Calculated properties

CdHg₃Te₄ (space group Pmm2), Al incorporated on the Hg sublattice (AlHg) (site 1 of 4), on 1 of 12 sublattice sites
functional: GGA-PBEsol
remark: doubtful
ΔE_sub: -0.16 eV

Th₃Al₂ (space group P4/mbm), Sr incorporated on the Th sublattice (SrTh) (14-fold site), on 1 of 18 sublattice sites
functional: SevenNet-0 (machine-learned potential)
remark: doubtful: it relaxed to a cell whose proportions differ from the given one's by over 8%
ΔE_sub: 0.67 eV

In₃GaSe₃S (space group P3m1), Ge incorporated on the Ga sublattice (GeGa), on 1 of 4 sublattice sites
functional: r2SCAN+D3(BJ)
ΔE_sub: 1.70 eV

SnGe2Si3N8 (space group Pm), Al substituting for Ge (site 1 of 2), 1 in 4
functional: PBEsol+D3(BJ)
remark: doubtful: it includes the strain energy of another functional's geometry
ΔE_sub: -0.92 eV

TiSiC₂ (space group P6₃mc), Zr incorporated on the Ti sublattice (ZrTi), on 1 of 8 sublattice sites
functional: GGA-PBEsol
ΔE_sub: 0.43 eV

ScInN₂ (space group P2/m), S incorporated on the N sublattice (SN) (site 3 of 4), on 1 of 12 sublattice sites
functional: r²SCAN
ΔE_sub: 1.91 eV

CsCl-type BeCo, As incorporated on the Be sublattice (AsBe), on 1 of 16 sublattice sites
functional: LDA
remark: doubtful: it includes the strain energy of another functional's geometry
ΔE_sub: -0.49 eV

HfZr3O8 (space group P-4m2), Nb substituting for Zr (site 2 of 2), 1 in 12
functional: PET-OMat-S (machine-learned potential)
ΔE_sub: 2.81 eV

CoAgAl (space group P3m1), Li incorporated on the Ag sublattice (LiAg), on 1 of 9 sublattice sites
functional: GGA-PBEsol
ΔE_sub: -0.50 eV

BiSbSeTe₂, Pb incorporated on the Bi sublattice (PbBi) in a sheet, on 1 of 4 sublattice sites
functional: r²SCAN
remark: doubtful: it includes the strain energy of another functional's geometry
ΔE_sub: 0.35 eV

Sn2Ge3Si7 (space group P3m1), Bi substituting for Sn (next to 4 Si), 1 in 6
functional: vdW-DF2
remark: doubtful: it includes the strain energy of another functional's geometry
ΔE_sub: 1.12 eV

Nb₂MoN₃ (space group P-6m2), C incorporated on the N sublattice (CN) (next to 3 Mo and 3 Nb), on 1 of 12 sublattice sites
functional: GGA-PBEsol
ΔE_sub: 0.59 eV

HfSiC₂ (space group P3m1), In incorporated on the Si sublattice (InSi) (site 3 of 3), on 1 of 9 sublattice sites
functional: PET-OMat-S+D3(BJ) (machine-learned potential)
ΔE_sub: 2.03 eV

SiGeO₄ (space group Pnc2), Ga incorporated on the Ge sublattice (GaGe), on 1 of 4 sublattice sites
functional: PBE+D3(BJ)
remark: doubtful: it includes the strain energy of another functional's geometry
ΔE_sub: 1.31 eV

B1 LaTe, Sc incorporated on the La sublattice (ScLa), on 1 of 16 sublattice sites
functional: r²SCAN
ΔE_sub: 1.53 eV

B₂SbAs (space group P-4m2), Si incorporated on the Sb sublattice (SiSb), on 1 of 8 sublattice sites
functional: PET-OMAD-S (machine-learned potential)
ΔE_sub: -0.61 eV